Computed values

Hf₂CuGa(110) slab in Fm3̄m, No. 225, slab thickness = 9.2 Å by HSE (remark: doubtful: it includes the strain energy of another functional's geometry) => surface energy 1.85 J/m²
InGa₄As₄Sb(010) slab in Cm, No. 8, slab thickness = 6.2 Å by r²SCAN => ionization potential 5.11 eV
Au₃Cu(112̄0) slab in R3̄m, No. 166, slab thickness = 7.1 Å by DFT-LDA (remark: doubtful: it includes the strain energy of another functional's geometry) => surface energy 1.87 J/m²
MnTa₂S₆ in C2/m, No. 12, isolated sheet, 1 ML by rVV10 => work function 5.54 eV
InAl3N3P in Pm, neutral P vacancy, 32-atom cell, from the pure elements by WC (remark: doubtful: it includes the strain energy of another functional's geometry) => formation energy 2.56 eV
Mn₂Al(101) slab in I4/mmm, No. 139, slab thickness = 10.5 Å by HSE (remark: doubtful) => work function 3.78 eV
PtPdSi in Pm, Ga substituting for Pt (site 1 of 3), 1 in 12 by DFT-LDA (remark: doubtful: it includes the strain energy of another functional's geometry) => substitution energy 1.93 eV
InGa₆AlP₈ in P1, No. 1, neutral V_P center (site 4 of 8), 32-atom host supercell, chemical potentials taken from the elemental phases by r²SCAN => formation energy 2.61 eV
HfMn5O6 in P-6 by SOGGA11 (remark: not the ground state) => volume 12.3 Å³ per atom
HfCoSi(100) slab in I4/mmm, No. 139, slab thickness = 7.4 Å by mBEEF => density of states within about 0.2 eV of the Fermi level 0.592 states/eV per atom
α-CaF₂ by B1WC => calculated widest gap near the Fermi level 9.085 eV, calculated gap between filled and empty levels 9.085 eV [lab value: band gap = 12.5 eV]
MnTa₂F₁₂ in P1̄, No. 2, isolated sheet, 1 ML by DFT-LDA => electron affinity 4.58 eV
PtPd5 in C2/m, (100) surface, 4.5 Å film by r²SCAN => mean distance to the nearest neighbour 2.725 Å, distance between the film's outermost nuclei 2.403 Å, shortest distance between two atoms 2.718 Å
Y₅Cu₄Al(110) slab in P4/mmm, No. 123, slab thickness = 9.7 Å by r²SCAN => density of states within about 0.2 eV of the Fermi level 0.787 states/eV per atom
Li₆TaBiO₈ in Fmm2, No. 42 by GGA-PBEsol => calculated band gap 2.06 eV
CaRuBN in P4/nmm, No. 129, O_N center, on 1 of 8 sublattice sites by MACE-MPA-0 (machine-learned potential) => substitution energy -3.50 eV